Calculated properties

K4Au4Se7S (Imm2) / SCAN (remark: doubtful: it includes the strain energy of another functional's geometry) / ΔE_mix vs. P4/mbm KAuSe2 and P4/mbm KAuS2: 2.074 meV atom⁻¹